1. TiN(100) (bare) vs. a-Si₃N₄ (NH₂: 4.3 nm⁻², NH: 4.3 nm⁻²), initial uptake of SiH2I2 after the inhibitor butanethiol (100 Pa; a layer with a one-molecule gap in each cell wherever it stays), precursor at 10 Pa: transition-state theory on optB88-vdW//r²SCAN+rVV10 (no better than guessing on published processes) (remark: r2SCAN+rVV10 missed its lab check on sticking probabilities; first steps on ideal surfaces, not a film's selectivity; one patch of a glass that a learned potential made; the limits are for a further step that takes 1 s or no time; the slab has a lower form; this approach missed its lab check on selectivity; uptake on TiN(100) is rough) lower limit of lg(r_TiN(100)/r_Si₃N₄) at 250 °C -11.1, lower limit of lg(r_TiN(100)/r_Si₃N₄) at 400 °C -11.1, lower limit of lg(r_TiN(100)/r_Si₃N₄) at 550 °C -11.1, upper limit of lg(R_TiN(100)/R_Si₃N₄) at T = 250 °C -4.5, upper limit of lg(R_TiN(100)/R_Si₃N₄) at T = 400 °C -3.3, upper limit of lg(R_TiN(100)/R_Si₃N₄) at T = 550 °C -2.5